Calculated properties

We ran a learned potential, harmonic, on a structure that the potential relaxed and DFT didn't on SrCd2ZnTe4 (space group I-42m) (element: Sr) and found that its frequency of the softest zone-centre optic mode with a machine-learning interatomic potential (negative when imaginary) is 32 cm⁻¹, its ML-potential frequency of the top Gamma-point phonon excluding the LO shift is 183 cm⁻¹, its phonon ω_min over cell-doubling q (ML potential, < 0 if imaginary) is 7 cm⁻¹, its most negative phonon frequency (MLIP, 0 if no imaginary modes) is -9 cm⁻¹ and its upper limit of the phonon spectrum predicted by an ML potential is 194 cm⁻¹. When tetragonal TaVH4 (space group P4/mmm) (element: H) is calculated with PET-OMat, harmonic, on a structure that the potential relaxed and DFT didn't, the frequency of the softest zone-centre optic mode with a machine-learning interatomic potential (negative when imaginary) is 160 cm⁻¹, the ML-potential frequency of the top Gamma-point phonon excluding the LO shift is 1411 cm⁻¹, the phonon ω_min over cell-doubling q (ML potential, < 0 if imaginary) is 70 cm⁻¹, the most negative phonon frequency (MLIP, 0 if no imaginary modes) is 0 cm⁻¹, the upper limit of the phonon spectrum predicted by an ML potential is 1468 cm⁻¹ and the mean phonon frequency ⟨ω⟩ (MLIP) is 891 cm⁻¹. We ran a learned potential, harmonic, on a structure that the potential relaxed and DFT didn't on hexagonal Li3Rh4H4 (space group P-6m2) and found that its frequency of the softest zone-centre optic mode with a machine-learning interatomic potential (negative when imaginary) is -153 cm⁻¹, its ML-potential frequency of the top Gamma-point phonon excluding the LO shift is 1298 cm⁻¹, its phonon ω_min over cell-doubling q (ML potential, < 0 if imaginary) is -247 cm⁻¹, its most negative phonon frequency (MLIP, 0 if no imaginary modes) is -247 cm⁻¹ and its upper limit of the phonon spectrum predicted by an ML potential is 1398 cm⁻¹. We ran a learned potential, harmonic, on a structure that the potential relaxed and DFT didn't on monoclinic Ta2Co3NiH (space group Cm) (element: H) and found that its frequency of the softest zone-centre optic mode with a machine-learning interatomic potential (negative when imaginary) is 34 cm⁻¹, its ML-potential frequency of the top Gamma-point phonon excluding the LO shift is 1358 cm⁻¹, its phonon ω_min over cell-doubling q (ML potential, < 0 if imaginary) is 45 cm⁻¹, its most negative phonon frequency (MLIP, 0 if no imaginary modes) is 0 cm⁻¹, its upper limit of the phonon spectrum predicted by an ML potential is 1358 cm⁻¹ and its mean phonon frequency ⟨ω⟩ (MLIP) is 331 cm⁻¹.